RuO4 on the (0001) face of low-quartz SiO2 bearing 9.7 geminal silanol groups per nm², intact molecule, surface coverage 0.70 nm^-2 | ωB97M-V//r2SCAN+rVV10 (remark: the same calculation in r2SCAN+rVV10 missed its lab check) | adsorption energy (negative if bound): -0.37 eV
CH3CH2CH3 adsorbed on Mo/Si-terminated tetragonal MoSi2(110) | optB88-vdW//rev-vdW-DF2 (remark: the same calculation in rev-vdW-DF2 missed its lab check) | adsorption energy E_ads (negative = bound): -0.54 eV | ΔE_form (ref. CH4(g) and H2(g)): 0.79 eV
acetic acid adsorbed on Ru(0001), with a quarter layer of O in hcp hollows (2×2), intact molecule, surface coverage 0.99 nm^-2 | r2SCAN+rVV10 (remark: not checked against measurements) | adsorption energy (negative if bound): -1.38 eV
cyclo[C(CH2CH3)CH2CH2CH2CH] adsorbed on Ni/Si-terminated NiSi(010) (axes b < a < c) | r2SCAN+rVV10//rev-vdW-DF2 (remark: the same calculation in rev-vdW-DF2 missed its lab check) | adsorption energy E_ads (negative = bound): -2.27 eV | ΔE_form (ref. CH4(g) and H2(g)): 4.39 eV